Compound & Case & Theory & Remark & Quadrupole coupling eQVzz/h of ¹⁴N [MHz] \\
\hline
β-silicon nitride & iron at the silicon position (FeSi), charge -2, spin 2, about Cs symmetry, nucleus: N with 2 Si at 1.66 Å and 1 Fe at 1.97 Å, 1.97 Å from the atom with the most spin & DD-PBE0 on HSE06 geometries & the sign means little, as η is near 1 & -1.50 \\